DFT results

Cs2SnBr2Cl2I2 [Fmmm]; rSCAN (remark: doubtful: it includes the strain energy of another functional's geometry); formation energy -1.48 eV/atom
Zr5MnSb2 [I4/mcm, No. 140]; MS-PBEl (remark: doubtful: it includes the strain energy of another functional's geometry); formation energy -0.57 eV/atom
Ti5Ni3 [Im-3m, No. 229]; PBEsol; formation energy -0.24 eV/atom
Ga4Al3InAs4Sb4 [Cm, No. 8]; vdW-DF-C09 (remark: doubtful: it includes the strain energy of another functional's geometry); formation energy -0.03 eV/atom
ScZr2Au6 [C2/m]; SG4 (remark: doubtful: it includes the strain energy of another functional's geometry); formation energy -0.64 eV/atom
AgAsSe [Pnma, No. 62]; PET-OMAD-S (machine-learned potential); formation energy -0.01 eV/atom
Y6CSe3S2 [C2/m, No. 12]; HSE06 (remark: doubtful: it includes the strain energy of another functional's geometry); formation energy -1.91 eV/atom
Mg6ZnO7 [I4/mmm]; HSE06 (remark: doubtful: it includes the strain energy of another functional's geometry); formation energy -2.65 eV/atom
Ga5AlN3As3 [P31m]; vdW-DF-cx (remark: doubtful: it includes the strain energy of another functional's geometry); formation energy -0.26 eV/atom
In3Ga2As4Sb [Cm]; PBEsol+D3 (remark: doubtful: it includes the strain energy of another functional's geometry); formation energy -0.20 eV/atom
MoCrC2 [P6_3/mmc, No. 194]; r2SCAN; formation energy 0.03 eV/atom
Nb8CN4 [P4/mmm, No. 123]; PBEsol; formation energy -0.94 eV/atom